Computed values

Q: What does DFT-r2SCAN give for orthorhombic WMo<sub>2</sub> in Cmmm?
A: The colour parameter L* is 80, the redness (a*) is 1, the CIELAB b* is -1 and the colour coordinate C* (CIELAB) is 1.

Q: What does DFT-r2SCAN give for tetragonal Ga<sub>6</sub>Al in P4/nbm?
A: The colour parameter L* is 94, the redness (a*) is 0.00, the CIELAB b* is 0.00 and the colour coordinate C* (CIELAB) is 0.00.

Q: What does DFT-r2SCAN give for orthorhombic Mg<sub>2</sub>Pd<sub>3</sub>Au in Cmmm?
A: The colour parameter L* is 80, the redness (a*) is 2, the CIELAB b* is 3 and the colour coordinate C* (CIELAB) is 4.

Q: What does DFT-r2SCAN give for orthorhombic V<sub>13</sub>Rh<sub>3</sub> in Amm2?
A: The colour parameter L* is 82, the redness (a*) is 1, the CIELAB b* is 3 and the colour coordinate C* (CIELAB) is 3.

Q: What does DFT-r2SCAN give for tetragonal Ba<sub>2</sub>AgAu<sub>4</sub>Sn<sub>3</sub> in P-4m2?
A: The colour parameter L* is 82, the redness (a*) is -6, the CIELAB b* is 8 and the colour coordinate C* (CIELAB) is 10.

Task: estimate the DFT-r2SCAN result for monoclinic La<sub>6</sub>C<sub>2</sub>NS<sub>3</sub> in C2/m.
Answer: colour parameter L* 53, redness (a*) 1, CIELAB b* -3 and colour coordinate C* (CIELAB) 4

Task: estimate the DFT-r2SCAN result for monoclinic PdAu<sub>4</sub> in C2/m.
Answer: colour parameter L* 81, redness (a*) 0.00, CIELAB b* 5 and colour coordinate C* (CIELAB) 5

Q: What does DFT-r2SCAN give for Mg2PdIn in P63/mmc?
A: The colour parameter L* is 81, the redness (a*) is 0.00, the CIELAB b* is 1 and the colour coordinate C* (CIELAB) is 1.

Task: estimate the DFT-r2SCAN result for rhombohedral CuZnSe<sub>2</sub> in R3m.
Answer: colour parameter L* 28, redness (a*) 23, CIELAB b* -16 and colour coordinate C* (CIELAB) 28

Task: estimate the DFT-r2SCAN result for tetragonal Ca<sub>2</sub>Rh<sub>3</sub>IrSi<sub>4</sub> in P-4m2.
Answer: colour parameter L* 80, redness (a*) 1, CIELAB b* 11 and colour coordinate C* (CIELAB) 11

Q: What does DFT-r2SCAN give for orthorhombic NbPdSi in Pnma?
A: The colour parameter L* is 78, the redness (a*) is -2, the CIELAB b* is 2 and the colour coordinate C* (CIELAB) is 3.

Task: estimate the DFT-r2SCAN result for dhcp yttrium in P6<sub>3</sub>/mmc.
Answer: colour parameter L* 77, redness (a*) -1, CIELAB b* 2 and colour coordinate C* (CIELAB) 3

Task: estimate the DFT-r2SCAN result for tetragonal SrPt<sub>2</sub>B<sub>2</sub>C in I4/mmm.
Answer: colour parameter L* 75, redness (a*) 1, CIELAB b* 5 and colour coordinate C* (CIELAB) 5

Task: estimate the r2SCAN+rVV10 result for AlBa2Bi2 in Ibam, No. 72.
Answer: colour parameter L* 67, redness (a*) 2, CIELAB b* -5 and colour coordinate C* (CIELAB) 6

Task: estimate the DFT-r2SCAN result for orthorhombic Ni<sub>2</sub>Al<sub>2</sub>Si in Pmmn.
Answer: colour parameter L* 68, redness (a*) -2, CIELAB b* -6 and colour coordinate C* (CIELAB) 6

Q: What does DFT-r2SCAN give for hexagonal YScPt<sub>4</sub>In<sub>2</sub> in P-6m2?
A: The colour parameter L* is 73, the redness (a*) is 2, the CIELAB b* is -1 and the colour coordinate C* (CIELAB) is 3.

Task: estimate the DFT-r2SCAN result for tetragonal TaNb<sub>14</sub>Ge in P4/mmm.
Answer: colour parameter L* 80, redness (a*) 4, CIELAB b* 3 and colour coordinate C* (CIELAB) 5

Q: What does DFT-r2SCAN give for tetragonal La<sub>2</sub>Pt<sub>4</sub>Ga<sub>3</sub>P in P-4m2?
A: The colour parameter L* is 74, the redness (a*) is 2, the CIELAB b* is 1 and the colour coordinate C* (CIELAB) is 2.

Task: estimate the DFT-r2SCAN result for tetragonal ScRuSn<sub>4</sub> in I4/mcm.
Answer: colour parameter L* 79, redness (a*) -1, CIELAB b* 1 and colour coordinate C* (CIELAB) 2

Q: What does DFT-r2SCAN give for orthorhombic La<sub>5</sub>YAu<sub>6</sub> in Immm?
A: The colour parameter L* is 84, the redness (a*) is -10, the CIELAB b* is 16 and the colour coordinate C* (CIELAB) is 19.

Task: estimate the DFT-r2SCAN result for tetragonal Fe<sub>4</sub>Rh in I4/mmm.
Answer: colour parameter L* 79, redness (a*) -3, CIELAB b* 1 and colour coordinate C* (CIELAB) 3

Q: What does DFT-r2SCAN give for tetragonal ZnIn<sub>2</sub>Ga<sub>2</sub> in P4/mbm?
A: The colour parameter L* is 95, the redness (a*) is 0.00, the CIELAB b* is 0.00 and the colour coordinate C* (CIELAB) is 0.00.

Q: What does DFT-r2SCAN give for ScNbSb in Pnma?
A: The colour parameter L* is 75, the redness (a*) is 1, the CIELAB b* is 2 and the colour coordinate C* (CIELAB) is 2.

Q: What does DFT-r2SCAN give for orthorhombic YNi<sub>5</sub>Ga<sub>7</sub> in Imm2?
A: The colour parameter L* is 74, the redness (a*) is 1, the CIELAB b* is 0.00 and the colour coordinate C* (CIELAB) is 1.

Q: What does DFT-r2SCAN give for orthorhombic Y<sub>3</sub>Co<sub>2</sub>Si<sub>7</sub> in Cmmm?
A: The colour parameter L* is 79, the redness (a*) is -2, the CIELAB b* is 3 and the colour coordinate C* (CIELAB) is 4.

Task: estimate the DFT-r2SCAN result for LiCrAsO in Pmma.
Answer: colour parameter L* 63, redness (a*) 0.00, CIELAB b* -3 and colour coordinate C* (CIELAB) 3

Q: What does DFT-r2SCAN give for orthorhombic La<sub>2</sub>Cu<sub>3</sub>Ge<sub>5</sub> in Ibam?
A: The colour parameter L* is 81, the redness (a*) is -1, the CIELAB b* is 2 and the colour coordinate C* (CIELAB) is 2.

Task: estimate the DFT-r2SCAN result for rhombohedral La<sub>2</sub>Rh<sub>3</sub>Ir in R-3m.
Answer: colour parameter L* 82, redness (a*) 3, CIELAB b* 8 and colour coordinate C* (CIELAB) 9

Task: estimate the DFT-r2SCAN result for Ta3Rh2Ir in P4/mmm.
Answer: colour parameter L* 78, redness (a*) -3, CIELAB b* -2 and colour coordinate C* (CIELAB) 4

Q: What does DFT-r2SCAN give for Zn2In3Ga7 in P2/m?
A: The colour parameter L* is 93, the redness (a*) is 0.00, the CIELAB b* is 0.00 and the colour coordinate C* (CIELAB) is 0.00.

Task: estimate the DFT-r2SCAN result for orthorhombic Sc<sub>6</sub>Ni<sub>2</sub>Sn in Immm.
Answer: colour parameter L* 76, redness (a*) 2, CIELAB b* 2 and colour coordinate C* (CIELAB) 3

Q: What does DFT-r2SCAN give for tetragonal ScFeRu<sub>2</sub>C in P4/mmm?
A: The colour parameter L* is 77, the redness (a*) is -3, the CIELAB b* is 4 and the colour coordinate C* (CIELAB) is 5.